compound; symmetry; method; result
Al2 Mg2 S5; P-3m1; r²SCAN+rVV10; "average phonon frequency of the Mg atoms 242 cm-1; average phonon frequency of the Al atoms 325 cm-1; average phonon frequency of the S atoms 250 cm-1"
BaBPO5; P3221; r2SCAN; "average phonon frequency of the Ba atoms 102 cm-1; average phonon frequency of the B atoms 823 cm-1; average phonon frequency of the P atoms 646 cm-1; average phonon frequency of the O atoms 531 cm-1"